[GW (G0W0@r2SCAN)] WHg2MgN4 (I-42m, no. 121): theoretical smallest direct gap = 1.766 eV